Simulation summary

At the r2SCAN+rVV10 level, monoclinic HfLu2S6Sr [C2/m] shows a bulk elastic modulus of 41 GPa.